Computed values

Compound  Symmetry  System  Functional  Surface energy γ [J/m2]
In7Ga24VN32  P-43m  (111) surface  r2SCAN  2.16